Simulation summary

Task: estimate the r2SCAN result for La₆NiGe₂ (P6̄2m, No. 189).
Answer: optical dielectric constant (real part, 633 nm) -1.8 and imaginary part of the relative permittivity at 633 nm 19

Task: estimate the r2SCAN+U result for BaTbMn₂O₆ (P2₁/c, No. 14).
Answer: Bader volume averaged over Ba sites 20.1 Å3, Bader volume averaged over Tb sites 13.5 Å3, Bader volume averaged over Mn sites 7.1 Å3 and Bader volume averaged over O sites 11.4 Å3

Q: What does r2SCAN+rVV10 give for Ca₂LaCuSe₄ (Cmcm, No. 63)?
A: The single-crystal elastic constant C11 is 130 GPa, the single-crystal elastic constant C12 is 43.8 GPa, the single-crystal elastic constant C13 is 31.3 GPa, the single-crystal elastic constant C22 is 96.0 GPa, the single-crystal elastic constant C23 is 43.3 GPa and the single-crystal elastic constant C33 is 91.1 GPa.

Task: estimate the r2SCAN result for Pd₃GaBi₂ (Cmc2₁, No. 36).
Answer: Pd–Ga nearest-neighbor distance 2.52 angstrom and Pd–Bi nearest-neighbor distance 2.78 angstrom